[HSE06] α-quartz GeO2 [P3121], complex of yttrium incorporated on the germanium sublattice and yttrium incorporated on the germanium sublattice, charge -1, spin 1/2, about C1 symmetry, nucleus: Ge with 4 O at 1.73 to 1.77 Å, 2.81 Å from the atom with the most spin (remark: this charge is never the stable one; the isotropic part lacks core polarization): principal ⁷³Ge hyperfine value (smallest in size) = 2.37 MHz, principal ⁷³Ge hyperfine value (middle in size) = 2.45 MHz, principal ⁷³Ge hyperfine value (largest in size) = 2.73 MHz
[HSE06] Ge, substitutional cobalt impurity, at the measured lattice, charge -1, spin 1, about C3v symmetry, nucleus: Ge with 4 Ge at 2.45 to 2.47 Å, 3.97 Å from the atom with the most spin, mean of 3 alike (remark: sensitive to the k-mesh; the isotropic part lacks core polarization): principal ⁷³Ge hyperfine value (smallest in size) = -3.61 MHz, principal ⁷³Ge hyperfine value (middle in size) = -4.76 MHz, principal ⁷³Ge hyperfine value (largest in size) = -5.31 MHz
[HSE06] zinc-blende Si0.5Ge0.5, sulfur incorporated on the silicon sublattice, an ordered alloy, charge +1, spin 1/2, about Td symmetry, nucleus: Ge with 4 Si at 2.40 to 2.41 Å, 3.83 Å from the atom with the most spin, mean of 12 alike (remark: the isotropic part lacks core polarization): principal ⁷³Ge hyperfine value (smallest in size) = -7.06 MHz, principal ⁷³Ge hyperfine value (middle in size) = -7.35 MHz, principal ⁷³Ge hyperfine value (largest in size) = -8.19 MHz